Computed values

crystal & space group & functional & remark & energy of mixing from Pt2CuAl and Ag2CuAl in the P4/mmm structure [meV/atom] \\
\hline
intermetallic AgPtCuAl & Pmmm, No. 47 & OFR2 & doubtful: the cell and its end members may not have kept one structure & 7.567 \\